{"formula": "4-cation-layer rutile (P42/mnm) GeO2(101) slab in vacuum", "case": "clean surface", "xc": "one-shot HSE06 on r2SCAN+rVV10 orbitals and geometries", "remark": "not checked against measurements", "specific surface energy (mean of both faces) [J m⁻²]": 1.60, "E − E_bulk(rutile, P42/mnm) [meV per cation]": 579.3}
{"formula": "amorphous In-Ga-Zn oxide (In:Ga:Zn = 1:3:2)", "case": "Ga atom (neighbours O at 1.82, 1.85, 1.86 and 1.92 Å; nearest metal In at 3.01 Å; 4.53 Å from the defect) at an O vacancy (charge +1; the missing O was bonded to 2 In, 1 Ga and 1 Zn; nearest metals In at 2.0 Å, In at 2.0 Å, Ga at 2.2 Å, Zn at 2.5 Å and Zn at 3.6 Å)", "xc": "LAK on r2SCAN geometries", "remark": "a learned potential made the glass; this form is never the stable one in HSE06", "spin-up minus spin-down s-electron count in the atomic PAW sphere [electrons]": 0.008, "on-site p spin magnetisation within the PAW radius [electrons]": 0.008, "d-projected spin population within the atomic PAW sphere [electrons]": 0.001}
{"formula": "c-Si", "case": "interstitial Sc atom, charge +1, spin 1, about C3v symmetry, nucleus: Si with 4 Si at 2.35 to 2.36 Å, 5.97 Å from the atom with the most spin, mean of 3 alike", "xc": "DD-PBE0 on HSE06 geometries", "remark": "the ground state is unsure; the isotropic part lacks core polarization", "A_iso(²⁹Si) [MHz]": -9.42, "axial spin-dipolar term b of the ²⁹Si A-tensor (A∥ = a_iso + 2b) [MHz]": -0.18}
{"formula": "clean Ru(0001) vs. amorphous HfO2 with 6.7 OH/nm²", "case": "initial uptake of tricarbonyl(trimethylenemethane)ruthenium after the inhibitor bis(dimethylamino)dimethylsilane (100 Pa; a layer with a one-molecule gap in each cell wherever it stays), precursor supplied at 10 Pa", "xc": "transition-state theory on r2SCAN+rVV10 (no better than guessing on published processes)", "remark": "this method missed its lab check on sticking probabilities; first steps on ideal surfaces, not a film's selectivity; one patch of a glass that a learned potential made; this approach missed its lab check on selectivity; uptake on HfO2 is rough; uptake on Ru(0001) may be too high", "log10 of the uptake rate ratio of Ru(0001) to HfO2 at 150 °C": 14.3, "log10 of the uptake rate ratio of Ru(0001) to HfO2 at 250 °C": 12.4, "log10 of the uptake rate ratio of Ru(0001) to HfO2 at 350 °C": 11.0}
{"formula": "van der Waals stack of two oppositely oriented HfS2 monolayers in the AbC AcB arrangement", "case": "under -4% biaxial strain, stacking listed bottom to top, anions in uppercase", "xc": "optB86b-vdW", "remark": "not checked against measurements", "energy of the valence band top measured from the vacuum level above [eV]": -6.020, "energy of the conduction band bottom with the top-side vacuum level set to zero [eV]": -5.500}
{"formula": "amorphous In-Ga oxide (In:Ga = 1:1)", "case": "O atom (neighbours Ga at 1.87 Å (which has 4 O), In at 2.15 Å (6 O), In at 2.19 Å (6 O); 3.26 Å from the defect) at an O vacancy (charge +2; the missing O was bonded to 1 In and 2 Ga; nearest metals Ga at 1.8 Å, In at 2.3 Å, Ga at 2.7 Å, Ga at 2.8 Å and In at 3.2 Å), 1 eV broadening, energy scale calibrated to ZnO's measured peak", "xc": "LAK with a full core hole on r2SCAN geometries", "remark": "such values missed their lab check; a learned potential made the glass; includes a lasting rearrangement of the glass", "photon energy at which the O K-edge absorption cross section first reaches 0.25 Mb [eV]": 531.34, "normalized first moment of the O K-edge XAS spectrum over 528–548 eV [eV]": 538.60, "energy of the 1st of 3 peaks in the oxygen K-edge X-ray absorption spectrum [eV]": 533.4, "absorption peak position E_peak at the O K edge (peak 2 of 3) [eV]": 538.2, "O K-edge XANES peak position (peak 3 of 3) [eV]": 547.5}
{"formula": "ferroelectric LiNbO3", "sg": "R3c", "case": "interstitial Cu", "xc": "DD-RSH-CAM", "remark": "the guest may have taken a host atom's site", "Cu–O nearest-neighbour bond length for charge +4 [Å]": 1.93, "Cu–O nearest-neighbour bond length for charge +3 [Å]": 1.97, "Cu–O nearest-neighbour bond length for charge +2 [Å]": 1.99, "Cu–O nearest-neighbour bond length for charge +1 [Å]": 2.04, "Cu–O nearest-neighbour bond length for charge 0 [Å]": 2.04}
{"formula": "gas-phase electron–BF(NH2)2 collision process yielding the B(NH2)2⁺ fragment ion, a neutral F atom and 2 free electrons", "xc": "PBE0-D3(BJ)//ωB97X-D3(BJ)", "remark": "not checked against measurements", "thermochemical threshold Eth(0 K) [eV]": 12.90}
{"formula": "the gas-phase reaction ReCp(vtms)(CO)2 → ReCp(CO)2 + SiMe3(vinyl)", "case": "vtms: vinyltrimethylsilane", "xc": "a collision-limit estimate on ωB97M(2)//PBE0-D3(BJ)", "remark": "not checked against measurements", "maximum possible log10 k∞ at 200 °C, k∞ in s⁻¹": -6.2, "maximum possible log10 k∞ at 300 °C, k∞ in s⁻¹": -1.6, "maximum possible log10 k∞ at 400 °C, k∞ in s⁻¹": 1.7}
{"formula": "acid hydrolysis of the Ge–O bond in the SiGe cluster model GeH2(SiH3)-OH by aqueous H3O⁺", "case": "3 added explicit waters, c(etchant) = 1 mol/L, along the associative path", "xc": "ωB97M-V/SMD//B3LYP-D4", "remark": "this method missed its lab check", "ΔE_elec of the reactant complex vs. separated reactants [kJ mol⁻¹]": -42.1, "electronic energy of the first saddle point (Ge–O bond making with H transfer) relative to the separated-reactant asymptote [kJ mol⁻¹]": -26.0, "electronic energy of the adduct intermediate relative to the separated reactants [kJ mol⁻¹]": -43.2, "electronic energy ΔE of the product complex referenced to the free reactants [kJ mol⁻¹]": -41.5}
{"formula": "periclase (MgO)", "case": "Sc at the Mg position", "xc": "HSE06 hybrid DFT", "remark": "this method missed its lab check on levels", "300 K emission peak width (FWHM) for capture of a VBM hole by the 0 charge state [eV]": 0.78}
{"formula": "P impurity at the Σ5 (310)[001] symmetric tilt grain boundary in face-centered cubic Cu", "case": "area per solute atom of 0.81 nm²", "xc": "r2SCAN meta-GGA", "remark": "only its sign was checked against measurements", "ΔW_sep per solute atom (Rice-Wang), solute at the most stable site of either fracture surface, negative for embrittlement [eV]": -0.87, "solute-induced change in work of separation, with the solute at its most stable site on either fracture surface [J m⁻²]": -0.17}
{"formula": "polar orthorhombic (Pca21) HfO2 with Er on 6.25% of the cation sites and compensating vacancies on 1.56% of the O sites", "case": "stress-free, single Hf30Er2O63 special quasirandom structure, lowest-barrier path found without constraints for polarization reversal in 32 formula units", "xc": "r2SCAN+rVV10", "remark": "4f levels left out", "average volume per cation in the transition-state structure [Å3]": 33.18, "calculated E_gap (at the transition state) [eV]": 3.76}
{"formula": "vacant O site near the boundary between non-crystalline Al2O3 and non-crystalline InGaZn4O7", "case": "interface 1, depth 0.1 Å into a-Al2O3, CN(Al) = 2, CN(Zn) = 2", "xc": "r2SCAN meta-GGA", "remark": "one site in one model; a nearby site is lower; a lower state of another sort isn't counted; not converged with the cell's size; a lower structure may be missing; the same calculation in HSE06 missed its lab check", "effective correlation energy U_eff at charge state +1 [eV]": -0.93}
{"formula": "gaseous FeOF2", "case": "name: difluorooxoiron", "xc": "ωB97M-V//ωB97X-D3(BJ)", "remark": "the triplet is spin-contaminated, so the true gap may differ much", "Eel(S = 1) − Eel(S = 2) [eV]": 0.30}
{"formula": "amorphous SiO2 with 4.1 OH per nm²", "case": "N atom (in C6H20AlN3; bonded to 2 C and Al) of reacted Al(NMe2)3 (turned into C6H20AlN3 (with H2 from the slab, on O)), coverage 0.69 per nm²", "xc": "HSE06 ΔSCF on r2SCAN+rVV10 geometries", "remark": "its lab check passed, but had no case like this; one small patch, and a learned potential made the glass; the surface is metastable, as it has a lower form; other products may be lower", "N 1s XPS binding energy referred to the vacuum level of the surface before adsorption and calibrated to a single measured peak [eV]": 403.68}
{"formula": "amorphous sp²-BN", "case": "one Ar atom, saddle-point configuration in one cell's bottleneck window, ringed by 8 B and 8 N, centered 1.28 Å from the nearest glass atom before guest insertion, minimum Ar–B separation 2.43 Å", "xc": "r2SCAN+rVV10", "remark": "the glass is a bond-switching model; bonds of the glass change", "highest harmonic frequency of the guest (host atoms fixed) [1/cm]": 290, "harmonic wavenumber ν̃ of the 2nd highest guest mode in a rigid glass matrix [1/cm]": 230}
{"formula": "β-Ga2O3:Sb (C2/m, [Sb] = 6.3×10²⁰ cm⁻³, on 1.67% of Ga sites)", "case": "ordered array of neutral impurities, 6 nearest-neighbor O, pure host's r2SCAN lattice, local symmetry Cs, spin-orbit coupling neglected", "xc": "TASK on r2SCAN geometries", "remark": "not checked against measurements; another form is close in energy, and other methods may prefer it; one dopant per cell can't show mixed charge states", "number of itinerant carriers in the host bands per dopant": 0.00}
{"formula": "amorphous Al2O3 with 7.2 OH per nm²", "case": "Si atom (bonded to C and 3 Cl, and to O of the surface) of intact adsorbed SiMeCl3, coverage 0.90 per nm²", "xc": "r2SCAN+rVV10", "remark": "one small patch, and a learned potential made the glass; the surface is metastable, as it has a lower form; at best metastable, as a reacted form is lower; a bond of the surface opens", "length of the Si–C bond [Å]": 1.85, "minimum bond distance r_min(Si–Cl) [Å]": 2.08, "largest bonded Si–Cl distance [Å]": 2.36, "adsorbate–surface Si–O bond length [Å]": 1.73, "z − z(top heavy atom of the adsorbate-free surface) [Å]": 0.9}
{"formula": "Al on W's site in a stack of monoclinic HfO2(010) between W(110) electrodes with 5.6 more O per nm²", "case": "outermost electrode layer at interface 1, site coordinated by 1 O + 10 W, 9.4×10¹³ cm⁻²", "xc": "HSE06 hybrid DFT", "remark": "one site in one model; a hybrid's energy for a metal is a doubtful reference; not checked against measurements", "formation energy at the electrode's Fermi level (against fcc Al and bcc W) [eV]": -0.93}
{"formula": "HF on F- and NH-terminated β-Si3N4(0001) (6.0 and 6.0 per nm², respectively)", "case": "intact molecule, surface coverage 0.67 nm^-2", "xc": "CCSD(T)-corrected RPA+rSE//r2SCAN+rVV10", "remark": "not checked against measurements", "energy of adsorption, negative when adsorption is favorable [eV]": -0.30}
{"formula": "wurtzite AlN with Mg on 25% of the cation sites and Ta on 12.5% of the cation sites", "case": "(0001) film at +2% biaxial strain, one quasi-random Al30Mg12Ta6N48 cell, single domain", "xc": "DFT (PBEsol)", "remark": "the same calculation in r2SCAN+rVV10 missed its lab check", "out-of-plane d33,f of a substrate-clamped film [pm/V]": 20.50}
{"formula": "a-Al2O3/a-Si3N4 stack", "case": "model's 51 N atoms bonded to three Si in the amorphous Si3N4 in a stack", "xc": "PBEsol on HSE06 geometries", "remark": "atoms' shifts narrowly missed their lab check; one small model of the interface", "mean initial-state N 1s binding energy shift relative to the average in the amorphous Si3N4 interior [eV]": 0.02, "minimum initial-state N 1s core-level shift relative to the mean line inside the amorphous Si3N4 [eV]": -1.12, "maximum initial-state N 1s core-level shift relative to the mean line inside the amorphous Si3N4 [eV]": 1.14}
{"formula": "O2 molecule at an interstitial site in amorphous InGaZnO with an In:Ga:Zn ratio of 2:1:1", "case": "at a site beside a void where it rests at charge 0 as a triplet O2 molecule, with O bonded to no metal, and O bonded to Zn at 2.38 Å, In at 2.63 Å", "xc": "HISS", "remark": "a learned potential made the glass; not checked against measurements, and a related check on crystals missed; one site in one model", "effective correlation energy U [eV]": -0.36}
{"formula": "gaseous TiCl2(OH)", "case": "name: dichloro(hydroxo)titanium", "xc": "B2GP-PLYP-D3(BJ)//ωB97X-D3(BJ)", "remark": "not checked against measurements", "ionisation energy (vertical) [eV]": 8.59, "IE_ad [eV]": 8.36, "E(neutral) − E(anion) with both at the neutral equilibrium geometry [eV]": 0.91}
{"formula": "NiAl", "sg": "Pm-3m", "case": "free-standing (111) slab, 1.07 nm thick,, 13 atomic layers, Al-terminated on both sides, ordered O adlayer of 7.1 atoms/nm² on the top surface, T = 300 K, transport along [1-21]", "xc": "PBEsol on rescaled r2SCAN geometries", "remark": "not checked against measurements", "ballistic conductance per unit width at E − EF = -0.2 eV [G₀/nm]": 6.77, "ballistic conductance per unit width at E − EF = -0.1 eV [G₀/nm]": 7.46, "ballistic conductance per unit width at E − EF = +0.1 eV [G₀/nm]": 6.65, "ballistic conductance per unit width at E − EF = +0.2 eV [G₀/nm]": 6.93}
{"formula": "shorted SrRuO3(001)/PbTiO3(001)/SrRuO3(001) MFM stack (tetragonal P4mm ferroelectric, SrO electrode termination)", "case": "tFE = 17 cation layers, TiO2-terminated, film strain εxx = εyy = -1%, cubic perovskite SrRuO3 strained to the FE lattice, sharp interfaces, single domain", "xc": "r2SCAN+rVV10", "remark": "the same calculation in HSE06 missed its lab check; sensitive to spin; carriers spilled into the film in r2SCAN+rVV10, so barriers and fields reflect a pinned band edge, not the interface", "EC − EF at the interface that the polarisation points away from [eV]": 1.57, "φBn at the interface where P points from the film into the electrode [eV]": -0.24, "φBp at the interface where P points from the electrode into the film [eV]": 0.35, "p-type Schottky barrier with polarisation pointing towards the interface [eV]": 2.16}
{"formula": "monoclinic HfO2", "case": "complex formed by Sr at the Hf position and an interstitial H atom, N↑ − N↓ equivalent to 1 μB at q = +2 and 0 μB at q = +1, higher-lying local minimum at q = +1", "xc": "DD-r2SCAN", "remark": "the host also self-traps holes; such values missed their lab check", "vertical valence-band-to-defect transition energy, initial charge +2 [eV]": 2.29}
{"formula": "wurtzite GaN", "case": "interstitial Fe atom, charge +1, spin 3/2, about C3v symmetry, nucleus: Ga with 4 N at 1.86 to 2.09 Å and 1 Fe at 2.29 Å, 2.29 Å from the atom with the most spin, mean of 3 alike", "xc": "PBEsol on HSE06 geometries", "⁶⁹Ga quadrupole coupling constant [MHz]": -49.4, "spin density integrated over the atom's Voronoi cell [electrons]": -0.005}
{"formula": "clean W(110)", "case": "reaction [C2H3O2]* + HfCp2Me2 → Me* + [C2H3O2]Hf(C5H5)2Me* (HfCp2Me2 = bis(cyclopentadienyl)dimethylhafnium) at a full inhibitor layer of acetic acid (bound by AcOH → C2H3O2* + ½ H2; 7.4 per nm²), supercell area of 1.48 nm²", "xc": "optB88-vdW//r2SCAN+rVV10", "remark": "not checked against measurements; from a constrained structure, not a true saddle", "transition-state level, with the zero of energy at the separated reactants [eV]": 6.79, "transition-state energy relative to the adsorbed state [eV]": 7.42}
{"formula": "a-InGaZnO4 (cooling rate 270 K/ps)", "case": "O atom (bonded to 1 In, 2 Ga and 1 Zn; 3.88 Å from the defect) at an O vacancy (charge 0; the missing O was bonded to 2 In and 1 Ga; nearest metals In at 1.7 Å, In at 1.8 Å, Ga at 2.4 Å, Ga at 3.5 Å and In at 3.7 Å)", "xc": "r2SCAN meta-GGA", "remark": "not checked against measurements; a learned potential made the glass; includes a lasting rearrangement of the glass; with the core hole its sign may differ", "O 1s XPS binding energy shift (initial-state approximation) referenced to the mean of all O sites in the defect-free film [eV]": 0.17, "initial-state ΔBE(O 1s) vs. the same atom without the defect [eV]": -0.01}
{"formula": "isolated TiO2(112) slab of 6 cation layers cleaved from bulk anatase (I41/amd)", "case": "biaxial strain ε = -2%, bare surfaces", "xc": "one-shot HSE06 on r2SCAN+rVV10 orbitals and geometries", "remark": "not checked against measurements; one-shot gaps come out too wide in this compound; the k-mesh can miss a band edge", "electron affinity averaged over both surfaces [eV]": 4.65, "calculated E_gap (counting any surface states) [eV]": 4.21}